Calculated properties

Compound, Symmetry, Case, Theory, Remark, Result
SrCa3Ge2O8, "Amm2, No. 38", -, r²SCAN, doubtful, directionally averaged hole effective mass (harmonic mean) 1.317 m_e
Au2AgZn, "P4/mmm, No. 123", -, PBEsol, -, θD from elastic constants 173.7 K
Cd5ZnS4Se2, "P3m1, No. 156", -, HSE06, -, computed largest gap near EF 1.670 eV; computed energy gap between occupied and unoccupied states 1.670 eV
Sr2BN2F, "Pnma, No. 62", "As_N center (6-fold site), on 1 of 16 sublattice sites", HSE06, -, a 9.920 Å; b 3.964 Å; cell parameter along the c axis 10.43 Å; average distance from the impurity site to its closest neighbour 1.878 Å; ΔV_atom/V_atom 3.986 %
Cr2FeAl, "F-43m, No. 216", "(110) facet, 4.0 Å thick", PBEsol, doubtful, E_surf 2.39 J/m2
Ca2Zn3Al, P63/mmc, "(10-10) surface, 9.6 Å film", HSE06, doubtful: it includes the strain energy of another functional's geometry, E_surf 0.75 J/m2
Sn2SiGe3, "Pmm2, No. 25", "P_Ge center (next to 2 Ge and 2 Si), on 1 of 12 sublattice sites", HSE06, -, DOS within ~0.4 eV of EF 0.151 states/eV per atom
Mg2ZnSSe2, "Cmc2_1, No. 36", "Sb_Se center, on 1 of 16 sublattice sites", B1WC, -, computed largest gap near EF 1.349 eV; computed energy gap between occupied and unoccupied states 1.270 eV; total spin moment ms of the cell 1 Bohr magnetons; maximum site-projected spin moment 0.428 Bohr magnetons
AgBSe2, I-42d, "(110) surface, 6.0 Å film", r2SCAN+D3(BJ)-ATM, -, E_surf 0.35 J/m2
BaCa2Zn2Ga2, "R-3m, No. 166", -, r²SCAN, -, a 4.593 Å; cell parameter along the c axis 30.85 Å; crystal density 4.310 g/cm^3; average nearest-neighbor distance ⟨dNN⟩ 2.893 Å; min. internuclear distance 2.652 Å
tricopper germanide, "P6_3/mmc, No. 194", -, HSE06, doubtful: it includes the strain energy of another functional's geometry, ΔEf -0.03 eV/atom
dipotassium ditelluride, "P6_3/mmc, No. 194", "(11-20) facet, 13.9 Å thick", HSE06, -, computed VBM–CBM gap 1.50 eV